compound, method, remark, thermochemical threshold energy at 0 K [eV]
the gas-phase dissociative ionization e⁻ + Ta(tBu)Cl4 → TaCl4 + tBu⁺ + 2 e⁻, r²SCAN-D4//ωB97X-D3(BJ), not checked against measurements, 8.51
the gas-phase dissociative ionization e⁻ + TiCl3(OSiH3) → TiCl2(OSiH3)⁺ + Cl + 2 e⁻, CCSD(T)//ωB97X-D3(BJ), not checked against measurements; some of this molecule's thresholds have a large triples correction, 12.29
gas-phase ion-pair formation e⁻ + TiCl3(NMe2) → TiCl2(NMe2)⁺ + Cl⁻ + e⁻, ωB97M-V//ωB97X-D3(BJ), not checked against measurements, 8.12
dissociative electron capture by gaseous GeHF₂Cl to give GeHF₂⁻ and atomic chlorine, PBE0-D3(BJ)//ωB97X-D3(BJ), not checked against measurements, 1.51
the gas-phase dissociative electron attachment e⁻ + CuF(OH) → CuF + OH⁻, PBE0-D3(BJ)//ωB97X-D3(BJ), not checked against measurements; the double hybrid and the other functionals disagree, 1.35
gas-phase electron-impact dissociative ionization CF₂ClI + e⁻ → Cl⁺ + CF₂I + 2e⁻, ωB97M-V//ωB97X-D3(BJ), -, 16.41
the gas-phase dissociative ionization e⁻ + GeH2(OH) → GeH2 + OH⁺ + 2 e⁻, PBE0-D3(BJ)//ωB97X-D3(BJ), not checked against measurements, 16.12
gas-phase ion-pair formation e⁻ + ZrCl4(NHMe2) → ZrCl3(NHMe2)⁺ + Cl⁻ + e⁻, r²SCAN-D4//ωB97X-D3(BJ), not checked against measurements, 7.06